Computed values

r2SCAN meta-GGA run on monoclinic Li2BAsO4 [Cc] finished: D_calc = 2.51 g cm⁻³, E_compound − E_competing phases = 50 meV per atom, E_coh per atom = 5.06 eV per atom
r2SCAN+rVV10 run on orthorhombic Zn2AlSbTe2 [Imm2] finished: D_calc = 5.19 g cm⁻³, E_compound − E_competing phases = 17 meV per atom, E_coh per atom = 2.90 eV per atom
r2SCAN meta-GGA run on cubic Li-Rh-Pb compound Li2RhPb [F-43m] finished: D_calc = 8.33 g cm⁻³, E_compound − E_competing phases = -8 meV per atom, E_coh per atom = 3.19 eV per atom, DOS at E_F = 0.46 per eV per atom
r2SCAN meta-GGA run on orthorhombic LaTiO3F [Pnma] finished: D_calc = 5.24 g cm⁻³, E_compound − E_competing phases = -11 meV per atom, E_coh per atom = 6.80 eV per atom
GGA-PBEsol run on cubic Y-Pd-Al compound YPd2Al [Fm-3m] finished: D_calc = 7.81 g cm⁻³, DOS at E_F = 0.50 per eV per atom
r2SCAN meta-GGA run on La2NiAgSn2 [P3m1] finished: D_calc = 7.44 g cm⁻³, E_compound − E_competing phases = 52 meV per atom, E_coh per atom = 4.28 eV per atom, DOS at E_F = 0.41 per eV per atom
r2SCAN meta-GGA run on tetragonal Ti2MoGe2 (titanium molybdenum germanide) [P4/mbm] finished: D_calc = 7.19 g cm⁻³, E_compound − E_competing phases = -19 meV per atom, E_coh per atom = 5.14 eV per atom, DOS at E_F = 0.30 per eV per atom
r2SCAN meta-GGA run on tetragonal Li2AgH2 (lithium silver hydride) [I4/mmm] finished: D_calc = 4.12 g cm⁻³, E_compound − E_competing phases = 149 meV per atom, E_coh per atom = 2.37 eV per atom, DOS at E_F = 0.13 per eV per atom
r2SCAN meta-GGA run on hexagonal TaNbB4 (tantalum niobium boride) [P6/mmm] finished: D_calc = 9.57 g cm⁻³, E_compound − E_competing phases = 32 meV per atom, E_coh per atom = 7.25 eV per atom, DOS at E_F = 0.32 per eV per atom
r2SCAN meta-GGA run on α-titanium monoxide [C2/m] finished: D_calc = 4.95 g cm⁻³, E_compound − E_competing phases = 55 meV per atom, E_coh per atom = 6.51 eV per atom, DOS at E_F = 0.12 per eV per atom; vs measured: density 4.93 g/cm³ (α, monoclinic, theoretical density); TiO (phase not stated): cohesive energy 1238.8 kJ/mol, or 6.4197 eV per atom (standard enthalpy of atomisation at 298 K)
r2SCAN meta-GGA run on hexagonal La2Ni2Te (lanthanum nickel telluride) [P-6m2] finished: D_calc = 6.86 g cm⁻³, E_compound − E_competing phases = 41 meV per atom, E_coh per atom = 4.75 eV per atom, DOS at E_F = 0.96 per eV per atom
r2SCAN meta-GGA run on NaH [Fm-3m] finished: D_calc = 1.45 g cm⁻³, E_compound − E_competing phases = -288 meV per atom, E_coh per atom = 1.99 eV per atom; vs measured: density 1.36 g/cm³ (rock salt, X-ray density), cohesive energy 91.7 kcal/mol, or 1.99 eV per atom (atomization energy per formula unit)
r2SCAN+rVV10 run on trigonal YAgTe2 (yttrium silver telluride) [P3m1] finished: D_calc = 5.99 g cm⁻³, E_coh per atom = 4.18 eV per atom; vs measured: density 6.6 g/cm³ (trigonal, CuScS2 type, X-ray)
GGA-PBE run on W2Ru2Al11 [P-1] finished: D_calc = 6.22 g cm⁻³, E_compound − E_competing phases = 30 meV per atom, E_coh per atom = 4.88 eV per atom, DOS at E_F = 0.26 per eV per atom
r2SCAN meta-GGA run on rhombohedral KTa(BO3)2 [R-3] finished: D_calc = 4.48 g cm⁻³, E_compound − E_competing phases = 13 meV per atom, E_coh per atom = 6.59 eV per atom
r2SCAN+rVV10 run on hexagonal SrZnSi (strontium zinc silicide) [P63/mmc] finished: D_calc = 4.26 g cm⁻³, E_compound − E_competing phases = -57 meV per atom, E_coh per atom = 3.34 eV per atom, DOS at E_F = 0.17 per eV per atom; vs measured: density 4.13 g/cm³ (Ni2In type, direct density measurement)
r2SCAN meta-GGA run on rhombohedral Sc2AsSe [R-3m] finished: D_calc = 4.94 g cm⁻³, E_compound − E_competing phases = 6 meV per atom, E_coh per atom = 5.12 eV per atom, DOS at E_F = 0.42 per eV per atom
r2SCAN+rVV10 run on monoclinic MgP4 (magnesium tetraphosphide) [P21/c] finished: D_calc = 2.52 g cm⁻³, E_compound − E_competing phases = -111 meV per atom, E_coh per atom = 3.60 eV per atom; vs measured: density 2.56 g/cm³ (CdP4 type, powder, directly measured density)
vdW-DF3-opt2 run on monoclinic IrTeI [C2/m] finished: D_calc = 9.05 g cm⁻³, E_compound − E_competing phases = 51 meV per atom
r2SCAN+rVV10 run on tetragonal Cs2SnP2O7 [P4bm] finished: D_calc = 4.23 g cm⁻³, E_compound − E_competing phases = 5 meV per atom, E_coh per atom = 5.01 eV per atom
r2SCAN meta-GGA run on tetragonal Be3Pt2Se5 (beryllium platinum selenide) [I-4m2] finished: D_calc = 7.11 g cm⁻³, E_compound − E_competing phases = 31 meV per atom, E_coh per atom = 4.24 eV per atom
r2SCAN meta-GGA run on Cu3Au-type Pt3In finished: D_calc = 17.97 g cm⁻³, E_compound − E_competing phases = -38 meV per atom, E_coh per atom = 5.29 eV per atom, DOS at E_F = 0.78 per eV per atom; vs measured: density 18.33 g/cm³ (yixunite)
r2SCAN meta-GGA run on tetragonal Na2HgO2 (sodium mercury oxide) [I4/mmm] finished: D_calc = 6.06 g cm⁻³, E_coh per atom = 2.87 eV per atom
r2SCAN meta-GGA run on rhombohedral Ti-Ta-Mo compound Ti2TaMo4 [R-3m] finished: D_calc = 9.79 g cm⁻³, E_compound − E_competing phases = 5 meV per atom, E_coh per atom = 5.84 eV per atom, DOS at E_F = 1.01 per eV per atom